Computed values

formula, space group, theory, remark, result
TiS₂, P4₂/nmc, rVV10, -, elastic tensor component C33 29.11 GPa; elastic tensor component C44 7.58 GPa; polycrystalline Poisson's ratio ν (Hill average) 0.295
BaPbHgO₂Br₂, Cm, DFT-HSE06, doubtful, hole effective mass (harmonic mean over directions) 1.650 m_0